DFT results

uncovered (110) face of tungsten, intact adsorbed HBr, adsorbed at a surface density of 0.88 × 10¹⁴ per cm² | r²SCAN on r²SCAN+rVV10 geometries (remark: at best metastable, as a reacted form is lower) | work function after adsorption: 4.34 eV
uncovered (111) face of copper, intact adsorbed SiMe2(OMe)2, adsorbed at a surface density of 1.14 × 10¹⁴ per cm² | r²SCAN on r²SCAN+rVV10 geometries | work function after adsorption: 3.16 eV